Calculations on InSb in Immm with SCAN yield a Fermi-level density of states of 0.399 states/eV per atom and a mean Fermi speed of 12.23 10⁵ m/s.